- Y$_{2}$ScSi$_{2}$ (P4/mbm, No. 127): r²SCAN net spin moment 0.11 Bohr magnetons per atom
- FePdAs (Pm, No. 6): r²SCAN net spin moment 0.00 Bohr magnetons per atom
- CoRuF6 (P-1): r2SCAN+U+rVV10 net spin moment 0.00 Bohr magnetons per atom
- TaOs$_{2}$ (I4$_{1}$/amd, No. 141): r²SCAN net spin moment 0.00 Bohr magnetons per atom
- Bi$_{2}$MnSnS$_{6}$ (P4$_{2}$/nnm, No. 134): r2SCAN+rVV10 net spin moment 0.00 Bohr magnetons per atom
- Ni2AlZr2N5 (Pm): r²SCAN (remark: the magnetic order is undecided) net spin moment 0.12 Bohr magnetons per atom
- GdAl$_{22}$O$_{34}$ (P$\bar{1}$, No. 2): r²SCAN net spin moment 0.00 Bohr magnetons per atom
- Y$_{4}$FeAs$_{4}$O (P2$_{1}$/m, No. 11): r2SCAN+rVV10 (remark: the magnetic order is undecided) net spin moment 0.00 Bohr magnetons per atom
- HfGeTe$_{3}$ (Pnma, No. 62): r2SCAN+rVV10 net spin moment 0.00 Bohr magnetons per atom
- Ta2VO7 (P21): r2SCAN+U+rVV10 (remark: the magnetic order is undecided) net spin moment 0.10 Bohr magnetons per atom
- MnInAl$_{2}$ (P4/nmm, No. 129): r²SCAN net spin moment 0.08 Bohr magnetons per atom
- Lu$_{2}$NiO$_{4}$ (Cmc2$_{1}$, No. 36): r2SCAN+U (remark: the magnetic order is undecided) net spin moment 0.29 Bohr magnetons per atom
- Bi$_{2}$PtO$_{6}$ (P4$_{2}$/mnm, No. 136): r2SCAN+rVV10 net spin moment 0.00 Bohr magnetons per atom
- BiFeInTe$_{4}$ (P4/nmm, No. 129): r2SCAN+rVV10 net spin moment 0.00 Bohr magnetons per atom
- W6Ge (P4/nmm): r²SCAN net spin moment 0.00 Bohr magnetons per atom
- Fe2W2O9 (R-3c): r2SCAN+U net spin moment 0.00 Bohr magnetons per atom
- Sr$_{3}$MnSbF$_{5}$ (P6$_{3}$mc, No. 186): r2SCAN+U net spin moment 0.00 Bohr magnetons per atom
- Sc5C2 (C2/m): r²SCAN (remark: the magnetic order is undecided) net spin moment 0.02 Bohr magnetons per atom
- NaV$_{3}$O$_{6}$ (P2$_{1}$/c, No. 14): r²SCAN net spin moment 0.40 Bohr magnetons per atom
- RbVF3 (P63cm): r2SCAN+U net spin moment 0.00 Bohr magnetons per atom
- YAu3P2 (Cmcm): r2SCAN+rVV10 net spin moment 0.00 Bohr magnetons per atom
- Cu$_{3}$NbO$_{4}$ (I$\bar{4}$2m, No. 121): r²SCAN net spin moment 0.00 Bohr magnetons per atom
- CaMgFeTe$_{3}$ (P1, No. 1): r²SCAN net spin moment 0.00 Bohr magnetons per atom
- YMo$_{2}$Mn (P$\bar{1}$, No. 2): r²SCAN (remark: the magnetic order is undecided) net spin moment 0.10 Bohr magnetons per atom